Simulation summary

Compound	Space group	System	Method	Remark	Result	experiment
Sc₃Pd₂Al₄	P6̄	at the lattice parameters of Sc₃Pd₂In₄	LAK	-	computed band gap 0.00 eV	-
W₂SO₅	P4mm	shear strain of +2.4% between the [001] and [110] directions	HSE12	-	computed smallest direct gap 2.208 eV	-
Ba₆Ni₅O₁₅	R32	-	r2SCAN	-	energy of formation -2.03 eV/atom	-
V3Nb5	P4/mmm	on the lattice of V3Mo5	PBEsol	doubtful: two programs disagree under PBEsol	reflectance at 589 nm 62.78 %; refractive index at 589 nm 2.986; extinction coefficient at 589 nm 4.025	-
AgGaO₂	P3m1	-	LDA	-	computed band gap 0.46 eV	AgGaO2 (β, cristobalite type): band gap 2.18 eV
ZnIn₄As₄S	R3m	-	HSE06	-	energy of formation -0.43 eV/atom	-
PuCl3	P63/m	-	r2SCAN	doubtful	density of states within about 0.2 eV of the Fermi level 1.193 states/eV per atom; spin polarisation near the Fermi level 100 %	-
ordered AgGaS₀.₅Te₁.₅	P1	P1-type order, 67% pairs of dissimilar atoms	r2SCAN	-	energy relative to the C2 order 0.003 meV/atom	-
CeCu2Si2	I4/mmm	at 8 GPa	PBEsol	-	density of states within about 0.2 eV of the Fermi level 1.037 states/eV per atom	-
Y₆SiC₂I₆	C2/m	-	HSE12	-	computed smallest direct gap 1.365 eV	-
C6H4BrNO	P21	at 2 GPa	B3LYP	-	computed smallest direct gap 2.900 eV	-
TlCdCrBr₆	P312	-	vdW-DF2	-	computed band gap 1.50 eV	-